crystal  symmetry  theory  remark  energy of mixing from TaNbCr3Co and TaNbCr3Ni in the P2/m structure [meV/atom]
Ta4Nb4Cr12Co3Ni  C2/m  DFT-r2SCAN  doubtful  -0.124